Simulation summary

| compound | space group | case | method | remark | highest zone-center phonon [cm⁻¹] |
|---|---|---|---|---|---|
| ordered In0.25Al0.75P0.75As0.25 | P3m1 | in the InAl3P3Sb lattice | r²SCAN | without LO-TO splitting | 423 |
| Ti5TaSb2 | P-4m2 | - | PET-OMat-S (machine-learned potential) | without LO-TO splitting | 295 |